Compound; Space group; experimental value; Functional; Shear modulus G [GPa]; Young's modulus E [GPa]
Lu2O2S; P63/mmc; -; r2SCAN; 72; 184
calcite-type GaBO3; R-3c; -; r2SCAN; 117; 297
tetragonal lithium metaborate; -; -; r2SCAN; 121; 293
Sn3Tl2O7; P-1, triclinic; -; r2SCAN; 18; 49
β-lead difluoride; -; shear modulus = 22.7 GPa (β), Young's modulus = 60.6 GPa (β); r2SCAN; 25; 67
rock-salt NaF; Fm-3m; shear modulus = 30.7 GPa, Young's modulus = 76 GPa; r2SCAN; 36; 88
ZrScN2; R-3m, rhombohedral; -; r2SCAN; 174; 419
rocksalt silver monobromide; -; shear modulus = 8.8 GPa, Young's modulus = 24.7 GPa; r2SCAN; 10; 28
rock-salt MgS; Fm-3m; -; r2SCAN; 57; 139
wurtzite GaN; P63mc; shear modulus = 120 GPa (isotropic average), Young's modulus = 308 GPa (single crystal); r2SCAN; 114; 287
SrLiSF; P4/nmm, tetragonal; -; r2SCAN; 35; 86
OsFeTiSi; F-43m, cubic; -; r2SCAN; 150; 379
Ta6HfMg2O11; P-3m1, trigonal; -; r2SCAN; 102; 263
AlTaO4; I41md; -; r2SCAN+rVV10; 130; 330
PaON; P4/nmm; -; r2SCAN; 103; 271
AlOF (aluminum fluoride oxide); Pmn21, orthorhombic; -; r2SCAN; 68; 176